compound & system & functional & remark & result \\
\hline
Hf0.5Zr0.5O2:La (Pca2₁, 6.25% cation-site substitution, 1.56% of O sites vacant for charge balance) & biaxially strained (0%) (111) film, single Hf15Zr15La2O63 SQS, coherent polarization reversal, O-crossing path through Pbcm (cation planes traversed) & r2SCAN+rVV10 & not checked against measurements & switching barrier Eb 137.3 meV per formula unit; energy of the switched state referenced to the as-built state, dopants staying on the same sites 5.6 meV per formula unit; spontaneous polarization Ps (half the switched charge along c) 65.4 μC/cm2; OOP spontaneous polarization 38.0 μC/cm2 \\
HfO2:Co (Pca2₁, 3.12% cation-site substitution, 1.56% of O sites vacant for charge balance) & unstressed, one Hf31CoO63 SQS, uniform polarization inversion, polar → tetragonal → reversed polar & r2SCAN+rVV10 & not checked against measurements & switching barrier Eb 67.1 meV per formula unit; energy of the switched state referenced to the as-built state, dopants staying on the same sites 9.9 meV per formula unit; spontaneous polarization Ps (half the switched charge along c) 50.2 μC/cm2 \\
polar orthorhombic Hf0.5Zr0.5O2 (space group 29) with a cation-site Ce fraction of 6.25% & stress-free cell, one SQS of composition Hf15Zr15Ce2O64, uniform +P to -P reversal, polar ↔ spacer layers & r2SCAN & not checked against measurements; another path to the same state is lower & switching barrier Eb 62.7 meV per formula unit \\
orthorhombic Pca2_1 HfO2 with Gd and Ti on 6.25% and 3.12% of the cation sites and compensating V_O on 1.56% of the O sites & unstressed, one Hf29Gd2TiO63 SQS, +P to −P along the lowest unconstrained path located, 32 f.u. switched & LDA & not checked against measurements & switching barrier Eb 24.6 meV per formula unit \\
ZrO2:Mg (Pca2₁, 3.12% cation-site substitution, 1.56% of O sites vacant for charge balance) & (111)-oriented film at -1% epitaxial strain, biaxial, one Zr31MgO63 special quasirandom structure, uniform switching in which polar layers become spacers and vice versa & r2SCAN+rVV10 & not checked against measurements & switching barrier Eb 42.9 meV per formula unit; energy of the switched state referenced to the as-built state, dopants staying on the same sites 22.9 meV per formula unit; spontaneous polarization Ps (half the switched charge along c) 52.1 μC/cm2; OOP spontaneous polarization 30.7 μC/cm2 \\
HfO2:Ca (Pca2₁, 3.12% cation-site substitution, 1.56% of O sites vacant for charge balance) & (001)-oriented film at -1% epitaxial strain, biaxial, one Hf31CaO63 special quasirandom structure, uniform switching in which polar layers become spacers and vice versa & r2SCAN & not checked against measurements & switching barrier Eb 78.1 meV per formula unit; energy of the switched state referenced to the as-built state, dopants staying on the same sites 20.4 meV per formula unit; spontaneous polarization Ps (half the switched charge along c) 51.4 μC/cm2 \\
polar orthorhombic (Pca21) ZrO2 with Ce on 6.25% of the cation sites & (001) film at +1% biaxial strain, one quasi-random Zr30Ce2O64 cell, uniform polarization reversal with the polar and spacer layers swapping roles & PBEsol & not checked against measurements & switching barrier Eb 33.4 meV per formula unit; energy of the switched state referenced to the as-built state, dopants staying on the same sites 0.0 meV per formula unit; spontaneous polarization Ps (half the switched charge along c) 47.9 μC/cm2 \\
HfO2:Sr (Pca2₁, 3.12% cation-site substitution, 1.56% of O sites vacant for charge balance) & (111) epitaxial film, biaxial strain of -1%, alloy modelled by one Hf31SrO63 SQS, spatially uniform switching via a tetragonal structure & PBEsol & not checked against measurements; the tetragonal structure is distorted & switching barrier Eb 63.5 meV per formula unit; energy of the switched state referenced to the as-built state, dopants staying on the same sites 31.9 meV per formula unit; spontaneous polarization Ps (half the switched charge along c) 51.5 μC/cm2 \\
La-substituted wurtzite Al0.75Sc0.25N (16.7% cation-site substitution) & Al28Sc12La8N48 SQS (one configuration), (0001) film strained biaxially by 0%, homogeneous +P to -P or reverse switching through the layered hexagonal structure & PBEsol & not checked against measurements & switching barrier Eb 270.0 meV per formula unit; energy of the switched state referenced to the as-built state, dopants staying on the same sites -6.5 meV per formula unit; spontaneous polarization Ps (half the switched charge along c) 102.4 μC/cm2 \\
wurtzite AlN with Ca on 8.33% of the cation sites and Si on 8.33% of the cation sites & (0001) film at 0% biaxial strain, one quasi-random Al40Ca4Si4N48 cell, uniform polarization reversal through the layered hexagonal structure & r2SCAN+rVV10 & not checked against measurements & switching barrier Eb 467.1 meV per formula unit; energy of the switched state referenced to the as-built state, dopants staying on the same sites 1.9 meV per formula unit; spontaneous polarization Ps (half the switched charge along c) 132.8 μC/cm2 \\
Hf0.5Zr0.5O2:Y (Pca2₁, 6.25% cation-site substitution, 1.56% of O sites vacant for charge balance) & (111) film, 0% biaxial strain, one Hf15Zr15Y2O63 SQS, lowest-barrier unconstrained switching path found, 32 f.u. & PBEsol & not checked against measurements & switching barrier Eb 39.5 meV per formula unit \\
wurtzite Al0.67Sc0.33N with La on 8.33% of the cation sites & (0001) film at -3% biaxial strain, one quasi-random Al28Sc16La4N48 cell, uniform polarization reversal through the layered hexagonal structure & r2SCAN & not checked against measurements & switching barrier Eb 449.3 meV per formula unit; energy of the switched state referenced to the as-built state, dopants staying on the same sites 11.3 meV per formula unit; spontaneous polarization Ps (half the switched charge along c) 121.6 μC/cm2 \\
polar orthorhombic Hf0.5Zr0.5O2 (space group Pca2_1) with 12.5% of the cations replaced by Lu and 12.5% by Ta & unstressed, one Hf12Zr12Lu4Ta4O64 SQS, +P to −P along the lowest unconstrained path located, 32 f.u. switched & r2SCAN+rVV10 & not checked against measurements & switching barrier Eb 42.4 meV per formula unit \\
polar orthorhombic (Pca21) ZrO2 with Yb on 12.5% of the cation sites and compensating vacancies on 3.12% of the O sites & stress-free, one quasi-random Zr28Yb4O62 cell, uniform polarization reversal through the tetragonal structure & r2SCAN+rVV10 & not checked against measurements; the path passes a structure below both polar states & switching barrier Eb 8.2 meV per formula unit \\
wurtzite AlN carrying Mg on the cation sublattice at 8.33% site occupancy and O on the anion sublattice at 8.33% site occupancy & unstressed, one Al44Mg4N44O4 SQS, +P to −P along the lowest unconstrained path located, 48 f.u. switched & LDA & not checked against measurements & switching barrier Eb 81.8 meV per formula unit \\
Hf0.5Zr0.5O2:Sc (Pca2₁, 6.25% cation-site substitution, 1.56% of O sites vacant for charge balance) & (111)-oriented film at -3% epitaxial strain, biaxial, one Hf15Zr15Sc2O63 special quasirandom structure, uniform switching in which polar layers become spacers and vice versa & LDA & not checked against measurements & switching barrier Eb 41.2 meV per formula unit; energy of the switched state referenced to the as-built state, dopants staying on the same sites 22.1 meV per formula unit; spontaneous polarization Ps (half the switched charge along c) 58.4 μC/cm2 \\
wurtzite-structure AlN containing 16.7 at.% zinc and 8.33 at.% vanadium relative to total cations & unstressed, one Al36Zn8V4N48 SQS, +P to −P along the lowest unconstrained path located, 48 f.u. switched & LDA & not checked against measurements & switching barrier Eb 89.4 meV per formula unit \\
Hf0.5Zr0.5O2:Gd (Pca2₁, 6.25% cation-site substitution, 1.56% of O sites vacant for charge balance) & (111)-oriented film at 0% epitaxial strain, biaxial, one Hf15Zr15Gd2O63 special quasirandom structure, uniform switching in which polar layers become spacers and vice versa & r2SCAN+rVV10 & not checked against measurements & switching barrier Eb 48.5 meV per formula unit; energy of the switched state referenced to the as-built state, dopants staying on the same sites 18.7 meV per formula unit; spontaneous polarization Ps (half the switched charge along c) 48.5 μC/cm2; OOP spontaneous polarization 28.2 μC/cm2 \\